First-principles data

At the r²SCAN+D3(BJ)-ATM level, triclinic C8H26Al2N4 in P-1, triclinic ((001)-plane biaxial strain: +2%) shows a volume of 9 Å³/atom.
According to DFT-LDA, C7H6ClNO2 in P-1 (at 4.5 GPa) has a hole conductivity effective mass (directional harmonic mean) of 2.078 mₑ.
According to r²SCAN, rhombohedral MgVBr6 in R-3, rhombohedral ((0001)-plane biaxial strain: +1.5%) has an ε_zz (z normal to the (0001) plane) of -0.889 %.
According to DFT-LDA, Sr2FeMoSe6 in Fm-3m has a total magnetic moment per atom of 0.4 μ_B/atom.
According to r²SCAN+D3(BJ), orthorhombic CS2 in Cmce, orthorhombic (at 1 GPa) has a calculated lowest direct band-gap energy E_dir of 2.952 eV.
According to PBEsol+DMFT, orthorhombic Rb3NbSe2Te2 in Fmm2, orthorhombic has a largest lasting magnetic moment of any d shell in the paramagnetic regime of 0.000 Bohr magnetons and a maximum equal-time d-shell moment of 1.681 Bohr magnetons.
According to r²SCAN, monoclinic Ti5VC6 in C2/m, monoclinic has a density of 5.048 g cm⁻³, a mean nearest-neighbour (NN) spacing of 2.132 Å, a cell length a of 5.264 Å, a unit cell dimension b of 9.120 Å, a cell parameter along the c axis of 5.266 Å and a lattice angle β of the conventional cell of 109.5 °.
According to MACE-MPA-0 (machine-learned potential), Ir2PtNi in P4/mmm has a volume of 14 Å³/atom.